Simulation summary

[r²SCAN] tetragonal NbAl₃ (No. 139), Heᵢ diffusion, highest saddle point along the three-dimensional migration path, He adjacent to 1 Nb and 2 Al: lower vibrational energy ħω of He perpendicular to the migration path (host atoms fixed) = 61 meV, vibrational quantum of He for the higher of two modes orthogonal to the reaction coordinate (rigid host) = 137 meV